Calculated properties

double perovskite Sr2FeReO6 (I4/m, tetragonal), (101) face, half a layer of Fe termination above O
functional: r²SCAN
work function Φ: 3.2 eV

SrAu2ZnSn (I-4m2, tetragonal), (001) face, half a layer of Au termination above Sr
functional: r²SCAN
work function Φ: 3.4 eV

purple plague (AuAl2) (Fm-3m), (100) surface, ending in half a plane of Au over 2 Al
functional: r²SCAN
work function Φ: 4.5 eV

Co2Ni (Cmcm), (110) surface, ending in half a plane of Co over CoNi
functional: r²SCAN
work function Φ: 4.5 eV